Computed values

Q: What does GGA-PBEsol give for monoclinic lanthanum yttrium scandium oxide La$_2$YScO$_6$ (#14)?
A: The bulk modulus is 156 GPa.

Q: What does r²SCAN give for Br substituting for Se in InSbSe2 (R-3m) (1 in 14)?
A: The lattice constant a is 4.277 Å, the lattice constant c is 21.23 Å, the mean distance from the doped site to its 6 nearest neighbours is 3.195 Å and the change in volume per atom is 2.588 %.

Q: What does HSE give for a (001) slab of triclinic Ag$_4$Cu$_5$ intermetallic (#2) (thickness t = 11.6 Å)?
A: The work function is 4.0 eV.

Task: estimate the HSE result for a neutral Mg-on-Zn antisite (site 1 of 2) in MgZn3Si2O8 (C2) (28-atom cell, from the pure elements) (remark: doubtful: it includes the strain energy of another functional's geometry).
Answer: formation energy -2.6 eV

Q: What does HSE give for the (001) surface of Al2VO5 (Cmcm) (14.3 Å film) (remark: doubtful)?
A: The electron affinity is 5.7 eV.

Task: estimate the HSE result for a (10$\bar{1}$0) slab of trigonal Ti$_3$TaSn$_2$ intermetallic (#164) (thickness t = 12.1 Å).
Answer: computed band gap 0.0 eV

Task: estimate the GAM result for As substituting for Sb (next to 3 Ga and 1 In) in InGa3PSb3 (Amm2) (1 in 12).
Answer: computed gap between filled and empty levels 0.000 eV

Q: What does r²SCAN give for a (001) slab of monoclinic V$_8$Mo$_3$ intermetallic (#12) (thickness t = 11.3 Å)?
A: The surface energy is 3.1 J/m2.